DFT results

At the HSE06 hybrid DFT level, O vacancy with 2 added H atoms near the amorphous La₂O₃/amorphous SiO₂ interface (depth in a-La₂O₃ = 0.5 Å, relative to interface 1) (remark: one site in one model; not checked against measurements) shows a binding energy (positive if bound) relative to 2 free H atoms (charge +1 before and after) of 5.20 eV.